First-principles data

compound & space group & system & method & remark & result \\
\hline
zinc-blende Ge$_{0.5}$Si$_{0.5}$ & - & substitutional S on the Ge site (SGe), ordered model, charge +1, 1 unpaired electron & DFT-r2SCAN & rough, as its electronic state depends on the k-points; its structure depends on the supercell's size & d(S–Si) for the 2 closest Si atoms 2.34 Å; k$_{stretch}$(S–Si) for the 2 nearest Si atoms 2.9 eV/Å²; S–Si distance (3rd nearest Si atom) 2.34 Å; S–Si stretching force constant for the 3rd nearest Si atom 3.1 eV/Å²; d(S–Si) for the 4th nearest Si atom 2.93 Å; S–Si stretching force constant for the 4th nearest Si atom 0.5 eV/Å² \\
β-Si3N4 & P63/m & S on N's site, 2c (on the threefold axis) N site, charge +1 & DFT-HSE06 & its small supercell probably lowers the symmetry & d(S–Si) for the 3 closest Si atoms 2.09 Å; k$_{stretch}$(S–Si) for the 3 nearest Si atoms 12.4 eV/Å² \\
beta-SiC & - & substitutional S on the C site (SC), charge +2 & DFT-HSE06 & - & d(S–Si) for the 4 closest Si atoms 2.17 Å; k$_{stretch}$(S–Si) for the 4 nearest Si atoms 9.2 eV/Å² \\